Ni4TiGeO8 in F-43m was studied in r2SCAN+U, where its one-dimensional rms displacement of Ni atoms at 0 K equals 0.038 Å, its one-dimensional rms displacement of Ti atoms at 0 K equals 0.037 Å, its one-dimensional rms displacement of Ge atoms at 0 K equals 0.033 Å and its one-dimensional rms displacement of O atoms at 0 K equals 0.052 Å. La3TiO6 in Cmc2_1 was studied in hybrid DFT (HSE06), where its ε∞ equals 4.21, its index of refraction (n) equals 2.05, its optical birefringence equals 0.075, its electronic zero-frequency reflectivity R(0) equals 0.119 and its electronic polarizability volume equals 19.9 Å³ per formula unit. Within PBEsol+U, manganese aluminum oxide spinel in Fd-3m is found to have an ε∞ of 3.55, an ionic part of the relative permittivity of 5.57, an index of refraction (n) of 1.88, an optical birefringence of 0.000, an electronic zero-frequency reflectivity R(0) of 0.094 and an electronic polarizability volume of 7.61 Å³ per formula unit. In experiments on it, the refractive index is 1.848 (spinel, at 589 nm). 2H-copper gallium oxide (temp. 600 K) was studied in DFT (r2SCAN), where its 50% thermal conductivity accumulation frequency equals 69 cm-1 and its 90% thermal conductivity accumulation frequency equals 225 cm-1.